According to HSE06 with spin-orbit coupling where it matters, at 300 K, strontium trisulfide [Pmma] (carriers: holes) has a m*_DOS,h (HSE06) of 0.66 m₀. At the HSE06 with spin-orbit coupling where it matters, at 300 K level, distorted antiperovskite Ca3AsN shows a m*_DOS,h (HSE06) of 0.46 m₀. According to HSE06 hybrid DFT, BaAs2P [C2/m] has a m*_DOS,h (HSE06) of 1.05 m₀, a N_v*K* for holes (HSE06) of 2.6, a hole mass m_h along the lowest-mass direction with the HSE06 hybrid functional of 0.27 m₀, a HSE06 hole effective mass along the heaviest direction of 3.00 m₀, a minimum vertical separation between the two highest valence bands near the VBM (HSE06) of 0.62 eV and an assured hole complexity factor calculated with the HSE06 hybrid functional of 2.6. According to HSE06 hybrid DFT, CaAs2P [P-1] has a m*_DOS,h (HSE06) of 0.53 m₀, a N_v*K* for holes (HSE06) of 2.0, a hole mass m_h along the lowest-mass direction with the HSE06 hybrid functional of 0.15 m₀, a HSE06 hole effective mass along the heaviest direction of 2.58 m₀, a minimum vertical separation between the two highest valence bands near the VBM (HSE06) of 1.35 eV and an assured hole complexity factor calculated with the HSE06 hybrid functional of 2.0. According to HSE06 with spin-orbit coupling where it matters, at 300 K, zinc-blende ZnO has a m*_DOS,h (HSE06) of 2.80 m₀. According to HSE06 with spin-orbit coupling where it matters, at 300 K, chalcopyrite BeSiAs2 has a m*_DOS,h (HSE06) of 0.60 m₀. According to HSE06 with spin-orbit coupling where it matters, at 300 K, barium zinc oxysulfide [Cmcm] has a m*_DOS,h (HSE06) of 1.02 m₀. At the HSE06 with spin-orbit coupling where it matters, at 300 K level, Ba4Bi2O [I4mm] shows a m*_DOS,h (HSE06) of 0.27 m₀. At the HSE06 with spin-orbit coupling where it matters, at 300 K level, Ba2S3 [I41md] shows a m*_DOS,h (HSE06) of 4.12 m₀. According to HSE06 with spin-orbit coupling where it matters, at 300 K, chalcopyrite cadmium silicon arsenide has a m*_DOS,h (HSE06) of 0.29 m₀.